Q: What does DFT (LDA) give for the point defect Vac_S^{0} (site 4 of 6) in TiSn3S6Se2 in P3m1 (pure-element reservoirs, 36-atom supercell) (remark: doubtful: it includes the strain energy of another functional's geometry)?
A: The formation energy is 1.38 eV.

Task: estimate the DFT-r2SCAN result for L12 TiRh3.
Answer: lattice constant a 3.820 Å
When it is measured, a = 3.821 Å (AuCu3 type).

Q: What does DFT-r2SCAN give for the (11-20) face of LiTaO2 in P6_3/mmc (4.3 Å thick)?
A: The surface energy is 2.39 J/m2.

Task: estimate the DFT-r2SCAN result for Ag7CuAu in Cm.
Answer: calculated band gap 0.00 eV